DFT results

GdSi/InAlP2 (110) stack by r²SCAN -> interfacial energy σ -0.90 J/m2
Ni3Si/Si (111) stack, with segregated Pt by r²SCAN -> interfacial energy σ 0.19 J/m2
WC/GaN (10-10) stack by r²SCAN -> interfacial energy σ 3.32 J/m2
MgRh on AlN(000-1) by r²SCAN -> interfacial energy σ 2.06 J/m2
NiSi2/BP (110) stack by r²SCAN -> interfacial energy σ 1.43 J/m2
Os/CdS (10-10) stack by r²SCAN -> interfacial energy σ 1.95 J/m2
RhSn/InP (100) stack by r²SCAN -> interfacial energy σ 0.74 J/m2
NiGa/4H-SiC (0001) stack by r²SCAN -> interfacial energy σ 1.81 J/m2
BaGe6/ZnO (000-1) stack by r²SCAN -> interfacial energy σ -0.99 J/m2
RhIn/N-terminated diamond (110) stack by r²SCAN -> interfacial energy σ 5.94 J/m2
NiB/ZnO (000-1) stack by r²SCAN -> interfacial energy σ 1.26 J/m2
LaSi/AlGaAs2 (001) stack by r²SCAN -> interfacial energy σ -0.46 J/m2
ZrB2 on GaSb(001) by r²SCAN -> interfacial energy σ 1.93 J/m2
RhGe/β-Ga2O3 (100) stack by r²SCAN -> interfacial energy σ 1.98 J/m2
VPt2 on β-Ga2O3(-201) by r²SCAN -> interfacial energy σ 1.65 J/m2
HfSi2 on AlGaN2(0001) by r²SCAN -> interfacial energy σ 1.12 J/m2